Calculated properties

At the r²SCAN level, a 2D form of Hf2 S4 Se3 Te1 V2 shows a mean nearest-neighbour distance of 2.478 Å, a thickness excluding van der Waals radii of 3.555 Å, a unit-cell parameter a of 7.121 Å, a b lattice parameter of 12.31 Å, an average bond length from Te to its 3 closest atoms of 2.849 Å and an average bond length from Se to its 3 closest atoms of 2.607 Å. According to PET-OMat-S (machine-learned potential), Pt incorporated on the Pd sublattice in orthorhombic Pd2 Ta1 (space group Immm) (1 in 18) has a substitutional energy of -0.5 eV. At the MS2 level, a neutral K-on-Rb antisite in RbKMg2Bi2 (space group P4mm) (24-atom cell, from the pure elements) (remark: doubtful: it includes the strain energy of another functional's geometry) shows a formation energy E_f of 0.0 eV. According to PBEsol, In incorporated on the Ag sublattice in tetragonal Ag2 La1 Pd4 (space group I4/mmm) (1 in 8) has a substitutional energy of -1.2 eV. According to PBEsol+D3(BJ), the (112̄0) trigonal Ba2 Cd1 O2 S2 Zn1 surface (space group P3m1) (4.1 Å film) has a theoretical minimum direct energy gap of 2.897 eV. At the OFR2 level, rhombohedral Sc2 Se3 (space group R3̄c) shows an orientationally averaged effective hole mass (harmonic average) of 0.335 m₀. At the PBEsol level, a neutral N monovacancy (site 5 of 5) in monoclinic Ga6 N5 Sb1 (space group Pm) (24-atom cell, from the pure elements) (remark: doubtful) shows a formation energy E_f of 1.8 eV. At the HISS level, the (010) monoclinic Bi2 O2 S3 Sr2 surface (space group C2/m) (4.0 Å film) shows a CBM depth below vacuum of 2.3 eV. At the mBEEF level, the (110) tetragonal C1 Hf2 N1 surface (space group P4/nmm) (4.6 Å film) shows a work function φ of 2.6 eV. According to r²SCAN, the (110) surface of AmP (space group Fm-3m) (6.0 Å film) has a net magnetic moment μ of 3.0 μB/atom. According to LDA, a neutral S interstitial in NbWMoS6 (space group P3m1) (36-atom cell) (remark: doubtful: the cell, or its vacuum, may be too small for this result) has a mean density of states in a window of roughly ±0.4 eV centred on EF of 0.310 states/eV per atom. According to PBEsol+DMFT, the (112̄0) trigonal Co2 Fe1 surface (space group P3̄m1) (7.9 Å film) has a highest long-lived on-site d-electron moment in the paramagnetic (PM) phase of 2.623 μB and a largest instantaneous d-shell magnetic moment of 2.815 μB.